Compound  Space group  Theory  Bulk modulus [GPa]
SrMg7O8  P3m1  BEEF-vdW  100
Cd4ZnSe2Te3  R3m  PET-MAD-S 1.6+D3(BJ) (machine-learned potential)  45
Ca6Sn2O  Fm-3m  GGA-PBEsol  44
Cs2MgPbS4  I-42m  GGA-PBEsol  23
InAu4Sr  F-43m  GGA-PBEsol  99
MgLaAg2Al  I-4m2  r²SCAN  68
Mo3Ti5  Im-3m  EAM (force field)  154
InAl4Sb5  I-4  PET-OMAD-S (machine-learned potential)  49
TiVC2  R3m  SevenNet-0 (machine-learned potential)  281
Mo2CSi  Pmm2  PET-MAD-S 1.6 (machine-learned potential)  231
MgHfRuPt  F-43m  HSE  181
Ba4Hf3PbO12  P4/mmm  GGA-PBEsol  156